Calculated properties

Crystal  Case  Functional  Remark  Result
dissociation step *RuH(PF2)2(PF3)2 → *RuH(PF2)(PF3)2 + *PF2 on the (0001) facet of Ru  -  harmonic transition-state theory on rev-vdW-DF2  this method missed its lab check on barriers; a bond is so stretched that an adsorbate may be little more than its pieces; the saddle has no imaginary mode on a rigid slab; the path may not begin at the reactant's pose  log10 k_fwd (s⁻¹) at 200 °C 11.0; log10 k_fwd (s⁻¹) at 300 °C 11.2; log10 k_fwd (s⁻¹) at 400 °C 11.4
surface reaction chd(ads) → cyclo[CH2CHCHCHCHCH](ads) + H(ads) on Ir(111)  chd: 1,3-cyclohexadiene  harmonic transition-state theory on r2SCAN+rVV10//rev-vdW-DF2  the same calculation in rev-vdW-DF2 missed its lab check on barriers  log10 k_fwd (s⁻¹) at 200 °C 9.6; log10 k_fwd (s⁻¹) at 300 °C 10.2; log10 k_fwd (s⁻¹) at 400 °C 10.6; log10 of the backward rate constant in site⁻¹ s⁻¹ at 300 °C and unit coverages 3.8; log10 γ at 300 °C, γ = reaction probability per gas-surface collision 0.0
reaction Rh(acac)3* → Rh(CH3C(O)CHC(CH2)O)(acac)2* + H* on Rh(111) precovered with 3.8 NH per nm²  1.57 nm² cell, acac: acetylacetonate  harmonic transition-state theory on RPBE//rev-vdW-DF2  may be too fast, as any rise to the separated fragments isn't counted; the reactant is unbound in this method, so this means little  log10 k_fwd (s⁻¹) at 200 °C 12.1; log10 k_fwd (s⁻¹) at 300 °C 12.4; log10 k_fwd (s⁻¹) at 400 °C 12.6
reaction MoH(Cp)* → MoH* + (Cp)* on Mo(321)  -  harmonic transition-state theory on r2SCAN+rVV10//rev-vdW-DF2  the same calculation in rev-vdW-DF2 missed its lab check on barriers; only an estimate, as no saddle converged  log10 k_fwd (s⁻¹) at 200 °C -2.4; log10 k_fwd (s⁻¹) at 300 °C 0.3; log10 k_fwd (s⁻¹) at 400 °C 2.2; log10 of the backward rate constant in site⁻¹ s⁻¹ at 300 °C and unit coverages -1.1